the aqueous conversion of [Hf(C5HF6O2)(OH)3(H2O)] (distorted octahedral, singlet, ligand bound by 2 carbonyl O) to [Hf(C5HF6O2)(OH)3(H2O)2] (capped octahedral, singlet, ligand bound by 2 carbonyl O) (balanced by liquid water; ligand, in any protonation state: hexafluoroacetylacetonate) was studied in r2SCAN-D4/SMD//B3LYP-D4 with no outer waters (remark: not checked against measurements), where its standard-state Gibbs free energy change (25 °C) equals 13.3 kJ/mol. Within LC-ωPBE-D3(BJ)/SMD//B3LYP-D4 with no outer waters, the aqueous conversion of [Pb(HSO4)(H2O)5]⁺ (roughly octahedral, singlet, ligand bound by 1 sulfuryl O, protonated at sulfuryl O) to [Pb(HSO4)(H2O)3]⁺ (seesaw, singlet, ligand bound by 1 sulfuryl O, protonated at sulfuryl O) (balanced by liquid water; ligand, in any protonation state: sulfate) (remark: not checked against measurements) is found to have a standard-state Gibbs free energy change (25 °C) of -13.7 kJ/mol.